Calculated properties

## Lu2CoAl8 [P4/mmm]
PBEsol results
DOS within ~0.4 eV of E_F: 0.318 states/eV per atom

## dicobalt germanide (Co2Ge) [No. 62], (010) in-plane biaxial strain of -1%
PBEsol results
DOS within ~0.4 eV of E_F: 1.048 states/eV per atom
spin polarisation in the vicinity of the Fermi level: -16.45 %
maximum spin magnetic moment on a single atom: 0.529 μB
energy relative to the unstrained structure: 2.490 meV/atom
mean in-plane stress σ_∥ (positive = tensile): -3.492 GPa